Simulation summary

| formula | case | method | remark | ΔE_ads of the co-adsorbed reactant pair (negative if favorable) [eV] | ΔE (separated reactants → separated products) [eV] | reaction energy from separated reactants to adsorbed products [eV] | desorption energy E_des of the volatile product [eV] |
|---|---|---|---|---|---|---|---|
| SiO2(101) surface in the α-cristobalite phase with a silanol number of 4.9 OH/nm² (single silanols) | etch step (*O)2(*S)SiF + HF(g) + HF(g) → (*O)2SiF2 + *SH + HF(g) (HF breaking the Si-S back bond, with a second HF as the proton's relay; S in place of one of the site's O neighbours), supercell cross-section 1.63 nm² | rev-vdW-DF2//r²SCAN+rVV10 | not checked against measurements | -1.05 | 0.02 | -0.21 | 0.24 |